Calculated properties

Calculations on a C–Mg defect pair (C$_{\mathrm{O}}$–Mg$_{\mathrm{Hf}}$) in HfZrO$_{4}$ (HZO) [Pc] (polar ortho. phase, Hf and Zr (001) planes stacked alternately, O site of coordination number 3, net charge -1, C1 defect symmetry) with r²SCAN yield a d(C–O) at the defect of 1.405 Å and a total spin moment m$_{spin}$ of 1 μ_B.